Simulation summary

Compound	Space group	System	Theory	Calculated band-gap energy [eV]
titanium niobium nitride (Ti₄NbN₄)	I4/m, No. 87	(100)-oriented surface, 13.3-Å-thick slab	HSE06	0.0